{"formula": "hydroxylated anatase TiO2(001), with 4.7 terminal OH per nm²", "case": "reaction O-Ti(OtBu)3* + H2O → O-Ti(OH)(OtBu)2* + tBuOH (co-reactant's ligand exchange; following O-H* + Ti(OtBu)4 → O-Ti(OtBu)3* + tBuOH; the grafted Ti is bonded to one O and one OH of the surface), 1.28 nm² cell", "xc": "r2SCAN+rVV10", "new Ti-O bond length in the product [Å]": 1.85, "new H-O bond length in the product [Å]": 0.98}